Computed values

PBEsol gives Sb substituting for Y in 2H-YCuO2 (P63/mmc) (1 in 8) an energy of substitution of 6.5 eV.

r2SCAN gives neutral interstitial helium (He_i) in BaCoS2O8 (C2/m, monoclinic) (cell size N_atoms = 36) a maximum atomic displacement in the host lattice of 0.063 Å.

HSE06 predicts that cadmium orthostannate (Pbam, orthorhombic) has a calculated band gap of 2.1 eV.

r2SCAN+D3(BJ) predicts that a neutral vacant carbon site (Va_C) (2-fold site) in H8CdC4N6S4 (P-1, triclinic) (cell size N_atoms = 46) has a net spin magnetization integrated over the cell of 2 μB and a largest single-site spin moment (m_max) of 0.711 μB.

PBEsol gives LuLi5 (C2/m, monoclinic) a compression modulus of 19 GPa.

PBEsol gives Y5AgSe2S2 (C2/m, monoclinic) an electronic density of states near the Fermi level (within about 0.4 eV) of 0.495 states/eV per atom and an excess enthalpy over a mechanical mixture of C2/m Y5AgSe4 and C2/m Y5AgS4 of 2.289 meV atom⁻¹.

HSE06 predicts that RuCo3Si8 (Fmmm, orthorhombic) has an electronic density of states near the Fermi level (within about 0.4 eV) of 0.320 states/eV per atom.

PBEsol gives Hf6VAs2 (P-62m) a compression modulus of 136 GPa.

r2SCAN+D3(BJ) gives a free-standing 2D crystal of HfZrS2Se2 (Cm, monoclinic) (3 monolayers) a directionally averaged hole effective mass (harmonic mean) of 0.237 mₑ.

HSE06 predicts that a (10-10)-oriented TiMn2O6 surface (P-31m, trigonal) (thickness t = 16.5 Å) (remark: not the ground state) has an ionization energy of 6.8 eV.

PBEsol predicts that selenium-site chlorine (Cl_Se) in ScAgSe2 (P-42_1m, tetragonal) (site fraction 1/16) (remark: doubtful: the moment doesn't fit the electron count, so bands are partly filled on this k-mesh) has a net spin magnetization integrated over the cell of 0.576 μB and a largest single-site spin moment (m_max) of 0.069 μB.

PBEsol predicts that a (11-20)-oriented RuIrPd surface (P3m1, trigonal) (thickness t = 5.4 Å) has a calculated band gap of 0.0 eV.

r2SCAN gives Fe substituting for Mn in a sheet of MnS2 (8.33% Fe) (remark: doubtful: the moment doesn't fit the electron count, so bands are partly filled on this k-mesh) a calculated largest Eg near the Fermi energy of 0.433 eV and a calculated energy gap between occupied and unoccupied states of 0.000 eV.

r2SCAN predicts that hafnium-site tantalum (Ta_Hf) (next to 3 N) in Hf3Zr3CN3 (Cm, monoclinic) (site fraction 1/9) has an electronic density of states near the Fermi level (within about 0.4 eV) of 0.411 states/eV per atom.

r2SCAN predicts that aluminum-site cadmium (Cd_Al) in Mg3Ag4Al (R-3m, rhombohedral) (site fraction 1/4) has an electronic density of states near the Fermi level (within about 0.4 eV) of 0.259 states/eV per atom.

HSE06 gives Ba3IrO7 (P4/mbm, tetragonal) (remark: doubtful) a calculated band gap of 0.3 eV.